{"compound": "Ti2TaNbO8", "space_group": "Immm", "method": "LAK", "calculated energy gap [eV]": 0.0}
{"compound": "Sn (tin)", "system": "(100) slab, ~9 Å thick, outermost Sn replaced by Ge", "method": "GGA-PBE", "calculated energy gap [eV]": 0.0}